Computed values

Q: What does HSE06 on r2SCAN geometries give for an H on metal at interstitial H (charge -1) in a-InGaZnO₄ obtained at a quenching rate of 3 K ps⁻¹ (remark: such values missed their lab check, which had only other elements; a learned potential made the glass; most sites include a lasting rearrangement of the glass; most sites probably have a lower form)?
A: The mean magnitude of the ²H quadrupolar coupling constant C_Q over 28 sites is 0.055 MHz, the smallest absolute ²H quadrupole coupling constant C_Q among 28 sites is 0.029 MHz, the maximum magnitude of the ²H quadrupolar coupling constant C_Q over 28 sites is 0.081 MHz, the standard deviation (1σ) of the magnitude of the ²H quadrupolar coupling constant C_Q over 28 sites is 0.016 MHz, the size of the quadrupole coupling C_Q of ²H (mean over the 6 sites where it's bonded to 1 Ga and 1 Zn) is 0.066 MHz and the size of the quadrupole coupling C_Q of ²H (mean over the 3 sites where it's bonded to 1 In and 1 Ga) is 0.059 MHz.